r²SCAN+rVV10 with HSE06 band edges predicts that an orthorhombic Sb2Se3(100)/tetragonal Ga2AsP(100) [zincblende (110)] junction has a VBM of the film relative to the substrate of -0.71 eV and a CBM of the film relative to the substrate of -1.13 eV.

r²SCAN+rVV10 with HSE06 band edges predicts that a tetragonal LaOF(100)/monoclinic LaTaO4(100) junction has a VBM of the film relative to the substrate of 0.22 eV and a CBM of the film relative to the substrate of 1.61 eV.

r²SCAN+rVV10 with HSE06 band edges predicts that a hexagonal GaN(10-10)/orthorhombic KCuO2(110) junction has a VBM of the film relative to the substrate of 1.53 eV and a CBM of the film relative to the substrate of 1.79 eV.

r²SCAN+rVV10 with HSE06 band edges gives a tetragonal CdSnP2(110)/SiO2(100) (P41212) junction a VBM of the film relative to the substrate of 3.40 eV and a CBM of the film relative to the substrate of -2.95 eV.

r²SCAN+rVV10 with HSE06 band edges predicts that Fm-3m BaF2(111) on P-3m1 SrMg2As2(0001) has a VBM of the film relative to the substrate of -6.22 eV and a CBM of the film relative to the substrate of 0.76 eV.

HSE06 hybrid DFT predicts that a tetragonal AlInP2(112) [zincblende (110)]/tetragonal InGaP2(100) [zincblende (110)] junction, coincidence cell 4 (remark: not checked against measurements) has a VBM of the film relative to the substrate of -0.26 eV and a CBM of the film relative to the substrate of 0.13 eV.

r²SCAN+rVV10 with HSE06 band edges gives a hexagonal Na3Sb(0001)/orthorhombic MoO3(100) junction a VBM of the film relative to the substrate of 2.95 eV and a CBM of the film relative to the substrate of 0.64 eV.

r²SCAN+rVV10 with HSE06 band edges gives a rhombohedral LaCuO2(01-12)/rhombohedral ScCl3(0001) junction a VBM of the film relative to the substrate of 3.37 eV and a CBM of the film relative to the substrate of 2.04 eV.

r²SCAN+rVV10 with HSE06 band edges gives P2/c ScNbO4(010) on F-43m InSb(110) a VBM of the film relative to the substrate of -3.10 eV and a CBM of the film relative to the substrate of 1.95 eV.

r²SCAN+rVV10 with HSE06 band edges gives a zinc-blende BN(110)/orthorhombic P2O5(100) junction a VBM of the film relative to the substrate of 4.10 eV and a CBM of the film relative to the substrate of 2.29 eV.

r²SCAN+rVV10 with HSE06 band edges predicts that Pnnm OsAs2(010) on Ima2 Ca2Al2O5(110) has a VBM of the film relative to the substrate of 0.46 eV and a CBM of the film relative to the substrate of -3.58 eV.

r²SCAN+rVV10 with HSE06 band edges gives an orthorhombic RuSb2(110)/cubic ScNiBi(110) junction a VBM of the film relative to the substrate of -0.66 eV and a CBM of the film relative to the substrate of -0.34 eV.

r²SCAN+rVV10 with HSE06 band edges predicts that a chalcopyrite MgGeP2(001)/tetragonal AlGaAs2(001) [zincblende (100)] junction (remark: not checked against measurements) has a VBM of the film relative to the substrate of -0.45 eV and a CBM of the film relative to the substrate of -0.12 eV.

r²SCAN+rVV10 with HSE06 band edges predicts that R-3 MgTiO3(10-14) on Pca21 ZrO2(110) has a VBM of the film relative to the substrate of -0.73 eV and a CBM of the film relative to the substrate of -0.96 eV.

r²SCAN+rVV10 with HSE06 band edges gives a cubic MgAl2O4(111)/orthorhombic AlGaN2(100) [wurtzite (11-20)] junction a VBM of the film relative to the substrate of -0.98 eV and a CBM of the film relative to the substrate of 1.90 eV.

r²SCAN+rVV10 with HSE06 band edges predicts that P3121 Te(10-10) on P21/m PbTi3O7(100) has a VBM of the film relative to the substrate of 1.10 eV and a CBM of the film relative to the substrate of -1.77 eV.